Na3BaCa2P2Sb (space group Amm2) was studied in r2SCAN, where its mean interatomic distance between calcium and its 15 nearest neighbouring atoms equals 3.567 angstrom.